Calculated properties

formula	symmetry	theory	remark	result
Al5CoW	P4/mmm	DFT-PBEsol	without LO-TO splitting	ω_max(Γ) 388 1/cm
Cd4MgS5	I-4m2	DFT-PBEsol	-	average electron effective mass 0.15 m_0
NbTiSb	I4/mmm	hybrid DFT (HSE06)	without LO-TO splitting	ω_max(Γ) 271 1/cm
GaCoIrSc	F-43m	DFT (r2SCAN)	-	volume 14 A^3/atom